scandium gallium silicide (Sc2GaSi) [Amm2] was studied in r2SCAN, where its ⟨q_Bader⟩(Sc) equals 1.49 e, its ⟨q_Bader⟩(Ga) equals -1.34 e and its ⟨q_Bader⟩(Si) equals -1.65 e.

potassium copper mercury fluoride (K2CuHgF6) [I4/m] was studied in r2SCAN, where its μ0M equals 0.076 T.